compound  symmetry  method  DOS effective mass md* of the conduction band [m₀]  conduction band effective density of states Nc at 300 K [cm^-3]  splitting between the lowest CB and the next like-spin CB [eV]  mh [m₀]  mh* (DOS) [m₀]  effective density of states in the valence band at 300 K [cm^-3]
rubidium calcium iron bromide RbCaFe₂Br₈  P1̄, #2  r2SCAN+U+rVV10  15  1.4e+21  0.00  33  8.3  6e+20